PBEsol gives Ba2AuTlO4 (space group P4/mmm) a ΔH_f of -1.5 eV atom⁻¹.
SG4 gives LaPt₅Al₂ (space group I4/mmm, tetragonal) a ΔH_f of -1.0 eV atom⁻¹.
MACE-MPA-0 (machine-learned potential) predicts that SrGeAs₂O₈ (space group C2/m, monoclinic) has a ΔH_f of -1.9 eV atom⁻¹.
PBEsol predicts that Li2Nb2Se3Te (space group P3m1) has a ΔH_f of -1.0 eV atom⁻¹.